Simulation summary

At the r²SCAN level, LaPtO<sub>3</sub> (P2<sub>1</sub>/m) shows a plasma frequency of 1.19 eV, a rms Fermi velocity of 1.91 ×10⁵ m/s, a resistivity times mean free path of 68.9 ×10⁻¹⁶ Ω m², a lowest plasma frequency of 0.76 eV, a highest plasma frequency of 1.60 eV and a resistivity times mean free path along best axis of 40.8 ×10⁻¹⁶ Ω m². At the r²SCAN level, Li$_6$NpO$_6$Rb (R$\bar{3}$m, rhombohedral) shows a magnetisation of 0.15 T. According to r²SCAN, Rh<sub>2</sub>Pd<sub>2</sub>Pt (Cmcm) has an absorption of a small sphere in water (400 to 700 nm) of 8.5 μm²/μm³ and an absorption of a small sphere in water (700 to 1350 nm) of 1.6 μm²/μm³. At the r2SCAN+rVV10 level, LiSnAsF6 (P3) shows a mean Bader basin volume (Li) of 3.1 Å³, a mean Bader basin volume (Sn) of 22.7 Å³, a mean Bader basin volume (As) of 14.7 Å³ and a mean Bader basin volume (F) of 15.3 Å³.